How well do first-principles methods describe MAX-phase Hf2SnN?

Lattice constant c: calculated: r²SCAN 14.51 Å | experiment: 14.3 Å (MAX phase)
Lattice constant a: calculated: r²SCAN 3.252 Å | experiment: 3.31 Å (MAX phase); 3.3 Å